Simulation summary

| Formula | Space group | Case | Theory | Remark | Result |
|---|---|---|---|---|---|
| LuAlSi2 | P-3m1 | - | GGA-PBEsol | - | cell volume per atom 18.3 Å³/atom |
| intermetallic NiAl2 | No. 225 | - | HSE12+SOC | - | electronic DOS in a window of about ±0.2 eV centered on the Fermi energy 0.320 states/eV per atom; average electron speed at the Fermi level 12.25 10⁵ m/s |
| NaK2P (sodium potassium phosphide) | No. 225 | - | r²SCAN+D3(BJ) | - | formation energy -0.25 eV/atom |
| CdLa3O | Pm-3m | - | PBEsol+SOC | doubtful | electronic DOS in a window of about ±0.2 eV centered on the Fermi energy 0.697 states/eV per atom |
| NaGaS2 (sodium gallium sulfide) | No. 164 | - | PET-MAD-S 1.6 (machine-learned potential) | - | formation energy -1.03 eV/atom |
| Mn | R-3m | +2% biaxial strain in the (0001) plane | GGA-PBEsol | - | wavenumber of the lowest-lying optical phonon at the Brillouin zone centre (negative if imaginary) 112.3 cm^-1 |
| La4S4TeSe | No. 12 | - | r²SCAN | - | cell volume per atom 34.8 Å³/atom |
| Ba2BiNbO6 | R-3 | -2% biaxial strain in the (0001) plane | r²SCAN+D3(BJ)-ATM | - | wavenumber of the lowest-lying optical phonon at the Brillouin zone centre (negative if imaginary) -63.96 cm^-1; mean clamped-ion dielectric constant 5.448; zero-frequency electronic refractive index (directional average) 2.334; birefringence (ne − no) -0.004 |